Simulation summary

formula  symmetry  system  method  result
LiSi2P5  C2/m  temperature: 300  Boltzmann equation in r2SCAN+rVV10  mean lattice thermal conductivity at 300 K by the Boltzmann equation in r2SCAN 5.12 W/(m K)
Bi4PbHg3Na2  P4/mmm, tetragonal  -  DFT-r2SCAN  width of the hyperbolic range of photon energy 0.00 eV; chroma C* 3; lightness L* 85; redness a* 0.00; yellowness b* -3; least plasma energy over polarisations 1.98 eV
potassium metagermanate  Cmc21, orthorhombic  -  r2SCAN+rVV10  volume 17.8 Å³ per atom
BiSnTe  P-3m1  -  r2SCAN+rVV10  net magnetic moment 0.00 μB per atom
BiS2  C2/m  -  r2SCAN+rVV10  volume 24.0 Å³ per atom
PtPdK2  Pmma, orthorhombic  -  optB86b-vdW  formation energy 0.09 eV per atom
behierite (tantalum borate)  -  temperature: 300  DFT-r2SCAN  mean lattice thermal conductivity with one isotope of each element at 300 K by the Boltzmann equation in r2SCAN 46.26 W/(m K); share of the heat-carrying phonons' scattering that is by four-phonon collisions at 300 K by the Boltzmann equation in r2SCAN 2 %; free path beyond which half of the heat is carried at 300 K by the Boltzmann equation in r2SCAN 187.7 nm
PdLiNa  Pnma, orthorhombic  -  r2SCAN, from the optical spectrum  plasma energy of the free electrons 2.88 eV
Cu3BaTe3  P4/nmm, tetragonal  -  DFT-r2SCAN  density 6.73 g/cm³; cohesive energy 3.47 eV/atom; states at Fermi level 0.092 per eV per atom
Bi2PtTi3Zr3  P-62m, hexagonal  -  phonons alone in PBEsol, at 300 K  mean free path of electrons at 300 K 1.9 nm
RhCa2H7  R-3m, rhombohedral  -  DFT-HSE06  computed least direct gap 4.14 eV
Bi3Mg4Na4Sb  P4mm, tetragonal  -  r2SCAN+rVV10  net magnetic moment 0.00 μB per atom